At the MACE-MPA-0+D3(BJ) (machine-learned potential) level, Ba₃Hf₂O₇ (I4/mmm) (at 1.5 GPa) shows a volume per atom of 15.8 Å³/atom.
According to PBEsol, ordered CdS₀.₇₅Te₀.₂₅ (P3m1) (-1.2% biaxial strain in the (0001) plane) has a volume per atom of 26.6 Å³/atom.
At the PBE level, B1 LaAs (-2.4% biaxial strain in the (001) plane) shows a theoretical density of 6.232 g/cm3, a mean NN distance of 3.022 Å, a shortest center-to-vertex distance in the As coordination polyhedron of 3.022 Å, a distance from arsenic to the furthest atom in its first coordination sphere of 3.119 Å and a lattice strain perpendicular to the (001) planes of 0.747 %.
According to PBEsol, ordered Ba₀.₅Sr₀.₅Zr₀.₅Ti₀.₅O₃ (Pmm2) has a volume per atom of 13.4 Å³/atom.
According to PBE+D3(BJ), ordered In₀.₅Ga₀.₅S₀.₃₇₅Se₀.₆₂₅ (P3m1) (+4.5% shear strain between [1-100] and [0001]) (remark: doubtful) has a hole effective mass (harmonic mean over directions) of 0.330 mₑ.
According to LAK, LaBiAl2O6 (I-42m) has a calculated band gap Eg of 3.28 eV.
According to PBEsol, CaCu5-type LaNi5 (P6/mmm) has an average DOS within approximately ±0.2 eV of the Fermi level of 1.001 states/eV per atom, a spin polarisation near the Fermi level of -27.40 % and a largest local spin magnetic moment μ_spin of 0.347 μ_B.
At the LAK level, ordered HfSn₀.₅Si₀.₅O₄ (I4̄m2) (-1.5% biaxial strain in the (001) plane) shows an electron effective mass of 0.58 mₑ.